ScMoC2 (P63/mmc), (20-21) surface by DFT-r2SCAN (remark: perhaps lowered by a distortion) -> surface energy 2.20 J/m2